- CrB-type yttrium monosilicide, N interstitial: r2SCAN net spin moment change of the simulation cell after inserting one nitrogen atom 0.00 μB
- cubic B1 In32 P31 (No. 215): r2SCAN+rVV10 crystal density 4.77 g/cm3, formation energy with respect to competing phases 51 meV/atom, cohesive energy per atom 3.43 eV/atom, total DOS at the Fermi energy 0.23 per eV per atom
- rhombohedral Cs1 Mo6 Te7 (No. 148), (3-1-21) surface: RPBE surface formation energy 0.1 J m⁻²
- monoclinic Au8 In3 Sn1 (No. 8): r2SCAN atomic volume 22 Å3/atom
- tetragonal Cd2 Hg2 Mg1 Te5 (No. 119): r2SCAN+rVV10 energy cost of the most favourable interchange of two atoms of different species 0.02 eV
- KCdAsO4 (R-3): r2SCAN atomic volume 17 Å3/atom
- monoclinic Cu16 Fe8 Se32 Si7 Sn1 (No. 5): r2SCAN crystal density 5.25 g/cm3, formation energy with respect to competing phases 23 meV/atom, cohesive energy per atom 3.75 eV/atom
- hexagonal Lu2 Mn12 P7 (No. 174): r2SCAN crystal density 7.05 g/cm3, formation energy with respect to competing phases 3 meV/atom, cohesive energy per atom 4.14 eV/atom, total DOS at the Fermi energy 0.55 per eV per atom